{"formula": "bare (111) face of iridium", "case": "bis(ethylcyclopentadienyl)ruthenium adsorbed on a full inhibitor layer of aniline (bound by aniline → aniline*; 1.3 per nm²), less one molecule per cell,, 1.59 nm² cell", "xc": "r2SCAN+rVV10", "shortest H–Ir distance between the molecule and the surface (H in the molecule, Ir in the surface) [Å]": 2.57, "height of the precursor Ru atom above the topmost heavy atom of the undisturbed layer [Å]": 2.7, "Bader charge of the adsorbate [e]": -0.02}
{"formula": "wurtzite CoO(0001) with 5.7 bridging OH per nm² (a model of cobalt's native oxide)", "case": "reaction Mo(PhEt)2 → C16H19Mo* + H* (by C-H scission; Mo(PhEt)2 = bis(ethylbenzene)molybdenum), 1.40 nm² cell", "xc": "optB88-vdW//r2SCAN+rVV10", "remark": "r2SCAN+rVV10 missed its lab check on barriers; a lower path may exist; a spin crossing wasn't calculated; a structure isn't fully relaxed; this method nearly closes the oxide's gap", "activation energy from the adsorbed state [eV]": 1.62, "E_TS relative to the separated reactants [eV]": 0.39}
{"formula": "bare Cu(111)", "case": "(benzene)(1,3-cyclohexadiene)ruthenium adsorbed on a full inhibitor layer of aniline (bound by aniline → C6H6N* + ½ H2; 5.4 per nm²), less one molecule per cell,, 1.48 nm² cell", "xc": "optB88-vdW//r2SCAN+rVV10", "remark": "not checked against measurements", "energy of molecular adsorption, with negative values meaning bound [eV]": -0.84}
{"formula": "bare Mo(110)", "case": "reaction WCl5 → WCl* + Cl* + Cl* + Cl* + Cl*, 1.12 nm² cell, gas at 10 Pa", "xc": "transition-state theory on optB88-vdW//r2SCAN+rVV10", "remark": "r2SCAN+rVV10 missed its lab check on sticking probabilities; an upper limit; no saddle was found", "log10 of the site-normalized net reaction rate in s⁻¹ at 150 °C, with competing channels neglected": 4.1, "log10 of the site-normalized net reaction rate in s⁻¹ at 250 °C, with competing channels neglected": 4.1, "log10 of the site-normalized net reaction rate in s⁻¹ at 350 °C, with competing channels neglected": 4.0, "log10 of the site-normalized net reaction rate in s⁻¹ at 450 °C, with competing channels neglected": 4.0}
{"formula": "bare (0001) face of ruthenium", "case": "inhibitor layer of pinacolborane (bound by HBpin → BC6H12O2* + ½ H2), 1.57 nm² cell", "xc": "RPBE//r2SCAN+rVV10", "remark": "r2SCAN+rVV10 missed its lab check on layers' densities and losses", "reaction energy per added molecule from 0 to 0.6 per nm² [eV]": 0.28}
{"formula": "amorphous Al₂O₃ surface with an OH density of 7.2 nm⁻²", "case": "reaction O-H* + WOCl4 → O-WOCl3* + HCl at a full inhibitor layer of aniline (bound by aniline + OH* → C6H6N* + H2O; 4.5 per nm²), less one molecule per cell,, 1.11 nm² cell", "xc": "HSE06-D3(BJ)//r2SCAN+rVV10", "remark": "not checked against measurements; from a constrained structure, not a true saddle; one patch of a glass that a learned potential made; the slab has a lower form; the true top may be higher", "E_TS relative to the separated reactants [eV]": 1.27, "change in transition-state energy due to the inhibitor (inhibited − uninhibited, most favorable site on each) [eV]": 2.77}
{"formula": "hydroxylated (0001) face of hexagonal wurtzite ZnO with OH in bridging positions at 5.6 groups per nm²", "case": "reaction O-H* + Hf(NMe2)4 → O-Hf(NMe2)3* + HNMe2 (Hf(NMe2)4 = tetrakis(dimethylamido)hafnium) at a full inhibitor layer of aniline (bound by aniline + OH* → C6H6N* + H2O; 4.9 per nm²), less one molecule per cell,, 1.44 nm² cell", "xc": "rev-vdW-DF2//r2SCAN+rVV10", "remark": "not checked against measurements; from a constrained structure, not a true saddle; its electronic state is in doubt; the polar slab has an unscreened field", "E_TS relative to the separated reactants [eV]": 3.34, "activation energy from the adsorbed state [eV]": 3.95, "change in transition-state energy due to the inhibitor (inhibited − uninhibited, most favorable site on each) [eV]": 5.84}
{"formula": "bare cubic TaN(100), distorted", "case": "reaction Ru(EtCp)2 → C14H17Ru* + H* (by C-H scission, on the surface's metal atoms; Ru(EtCp)2 = bis(ethylcyclopentadienyl)ruthenium), 1.54 nm² cell", "xc": "rev-vdW-DF2//r2SCAN+rVV10", "remark": "not checked against measurements; a structure isn't fully relaxed; its electronic state is in doubt; the ideal slab's distortion is peculiar to this cell", "reaction energy before product desorption, relative to the separated reactants, with the surface annealed [eV]": -1.75}
{"formula": "bare Co(0001)", "case": "reaction HfCp2Me2 → C12H15Hf* + H* (by C-H scission; HfCp2Me2 = bis(cyclopentadienyl)dimethylhafnium), 0.84 nm² cell", "xc": "rev-vdW-DF2//r2SCAN+rVV10", "remark": "not checked against measurements; other bonds change too", "ΔE_rxn (separated reactants → adsorbed products) [eV]": -1.57}
{"formula": "hydroxylated (1̄11) surface of monoclinic ZrO₂, with 4.5 bridging OH groups per nm²", "case": "reaction O-H* + Mo(cht)(CO)3 → O-Mo(CO)3(cht·H)* (Mo(cht)(CO)3 = tricarbonyl(cycloheptatriene)molybdenum), 1.33 nm² cell, gas at 10 Pa", "xc": "transition-state theory on optB88-vdW//r2SCAN+rVV10", "remark": "r2SCAN+rVV10 missed its lab check on sticking probabilities; a lower, reacted state exists; includes a rearrangement of the surface; the product can fall back, so it assumes a further step that takes 1 s", "log10 of the site-normalized net reaction rate in s⁻¹ at 150 °C, with competing channels neglected": -6.0, "log10 of the site-normalized net reaction rate in s⁻¹ at 250 °C, with competing channels neglected": -7.7, "log10 of the site-normalized net reaction rate in s⁻¹ at 350 °C, with competing channels neglected": -8.8, "log10 of the site-normalized net reaction rate in s⁻¹ at 450 °C, with competing channels neglected": -9.6}
{"formula": "clean TiN(100)", "case": "reaction Ru(acac)2(CO)2 → Ru(acac)(CO)2* + acac* (Ru(acac)2(CO)2 = bis(acetylacetonato)dicarbonylruthenium), 1.78 nm² cell", "xc": "r2SCAN+rVV10", "remark": "this method missed its lab check on barriers; from a constrained structure, not a true saddle; the adsorbed molecule has a nearly broken bond", "activation energy from the adsorbed state [eV]": 3.84}
{"formula": "β-Si3N4(0001) with 6.0 OH and 6.0 NH per nm², carrying the product of O-H* + Ru(cymene)(chd) → O-Ru(cymene)(chd·H)*", "case": "reaction Ru(cymene)(chd·H)* + H2 → RuH(cymene)(chd·H)* + H* (with that H on an atom that held the fragment), 1.50 nm² cell, gas at 10 Pa", "xc": "transition-state theory on HSE06-D3(BJ)//r2SCAN+rVV10", "remark": "not checked against measurements; a by-product's leaving isn't counted; a lower path may exist; a product has no bond to the surface, and might desorb; other bonds change too; the product can fall back, so it assumes a further step that takes 1 s; the slab has a lower form; with estimated vibrations", "log10 of the site-normalized net reaction rate in s⁻¹ at 150 °C, with competing channels neglected": -8.2, "log10 of the site-normalized net reaction rate in s⁻¹ at 250 °C, with competing channels neglected": -5.7, "log10 of the site-normalized net reaction rate in s⁻¹ at 350 °C, with competing channels neglected": -4.7, "log10 of the site-normalized net reaction rate in s⁻¹ at 450 °C, with competing channels neglected": -5.2}